First-principles data

Q: What does r2SCAN give for Cd2Zr2Zn (I4/mmm) (using the Mg2Zr2Zn cell parameters)?
A: The ρλ product along [001] is 42.27 10⁻¹⁶ Ω m².